Simulation summary

Task: estimate the r2SCAN ΔSCF result for the nearest metal to an H on metal at an O vacancy holding two H (charge 0) in a-InGaZnO4 obtained at a quenching rate of 3 K ps⁻¹ (remark: not checked against measurements; a learned potential made the glass).
Answer: mean Zn 2p core-level binding-energy shift over 4 Zn sites (relative to the Zn mean in the defect-free film) 0.10 eV, lowest Zn 2p binding energy shift among 4 Zn sites with respect to the Zn average in the defect-free film -0.07 eV, highest zinc 2p binding-energy shift among the 4 sites occupied by zinc, with that element's mean in the defect-free film taken as zero 0.20 eV and 1-standard-deviation spread of the Zn 2p XPS chemical shift over the 4 sites at which that atom is zinc 0.13 eV